Computed values

A15 V₃Ir (Pm3̄n, cubic) | r²SCAN | principal EFG component Vzz at the V site 0.75 ×10²¹ V/m² | quadrupole asymmetry parameter for vanadium 0.00 | magnitude of CQ(V) 0.944 MHz | highest V NQR frequency 0.202 MHz | principal EFG component Vzz at the Ir site 0.00 ×10²¹ V/m²
C₇H₃NO₄Pb (P2₁/c, monoclinic) | r²SCAN+rVV10 shifted to the HSE06 gap | lowest photon energy with direct absorption coefficient α_dir ≥ 1 μm⁻¹ 4.23 eV | theoretical blueshift of the absorption onset from the bandgap 0.33 eV | lowest photon energy with direct absorption coefficient α_dir ≥ 10 μm⁻¹ 4.84 eV | direct optical absorption coefficient α at λ = 589 nm 0.00 per μm | photovoltaic efficiency limit of a 0.5 μm film from direct optical transitions 0.0 %
Nb3Mo5 (Imm2) | r²SCAN | average QTAIM charge of Nb 0.55 e | average QTAIM charge of Mo -0.33 e
distrontium ruthenate (Sr₂RuO₄) (I4₁/acd, tetragonal) | r²SCAN | principal EFG component Vzz at the Sr site 4.56 ×10²¹ V/m² | quadrupole asymmetry parameter for strontium 0.96 | magnitude of CQ(Sr) 33.6 MHz | highest Sr NQR frequency 5.16 MHz
SrMo₂O₄(AsO₄)₂ (P2₁/c, monoclinic) | r²SCAN with spin–orbit coupling | valence-band spin splitting 0.00 meV | k-linear spin-splitting coefficient of the valence band 0.00 eV Å | conduction-band spin splitting 0.00 meV | conduction-band spin-splitting coefficient α 0.00 eV Å
Au7Sn (C2/m) | r²SCAN | average QTAIM charge of Au -0.13 e | average QTAIM charge of Sn 0.88 e
Cu₁₅Ta₃Nb₂S₂₀ (P4̄2m, tetragonal) | r²SCAN shifted to the HSE06 gap | refractive index in the long-wavelength limit 2.50 | ε∞ 6.27 | real refractive index (589 nm) 2.69 | birefringence in the long-wavelength limit 0.000 | Δn(589 nm) 0.000 | Vd 10
ScRh₃B₄ (P6₃/m, hexagonal) | r²SCAN | NN B–B separation 1.64 Å | distance between the nearest rhodium and boron atoms 2.14 Å | distance between the nearest scandium and boron atoms 2.57 Å
CsBaSb (P4/nmm, tetragonal) | r²SCAN+rVV10 | hull distance 50 meV per atom | atomization energy per atom 2.90 eV/atom | calculated density 4.21 g/cm³ | formation enthalpy with spin-orbit coupling -0.973 eV/atom
Ni₁₅GaSi₄ (P4/mmm, tetragonal) | r²SCAN | average QTAIM charge of Ni -0.15 e | average QTAIM charge of Ga 0.46 e | average QTAIM charge of Si 0.46 e
La₂Ag₃AuZn₄ (P4̄m2, tetragonal) | r²SCAN | spectral width of the indefinite-permittivity range 0.00 eV | mean imaginary dielectric constant ε₂ due to interband transitions at wavelengths of 800 to 2500 nm 47
La₂RhPt₇P (Amm2, orthorhombic) | r²SCAN | occupation n_5d per La atom 2.0 | centroid of the occupied La 5d PDOS (EF = 0) -3.23 eV | occupation n_4f per La atom 0.2 | centroid of the occupied La 4f PDOS (EF = 0) -2.16 eV | occupation n_4d per Rh atom 8.4 | centroid of the occupied Rh 4d PDOS (EF = 0) -2.32 eV
Ba₂Ir₃PdSb₄ (P4̄m2, tetragonal) | r²SCAN | ΔEf -0.66 eV/atom
C₈H₁₆BrCoN₄O₅ (P2₁/m, monoclinic) | r²SCAN+rVV10 shifted to the HSE06 gap | refractive index in the long-wavelength limit 1.77 | ε∞ 3.14 | real refractive index (589 nm) 1.83 | birefringence in the long-wavelength limit 0.280 | Δn(589 nm) 0.334 | Vd 18
Sr₂RhPdSn₄ (Amm2, orthorhombic) | r²SCAN | average QTAIM charge of Sr 1.37 e | average QTAIM charge of Rh -1.08 e | average QTAIM charge of Pd -1.00 e | average QTAIM charge of Sn -0.16 e
Rh₂PtZn₄ (I4/mmm, tetragonal) | r²SCAN | 400–700 nm absorption cross section per volume of a sphere in water in the small-particle limit 16 μm²/μm³ | 700–1350 nm absorption cross section per volume of a sphere in water in the small-particle limit 4.4 μm²/μm³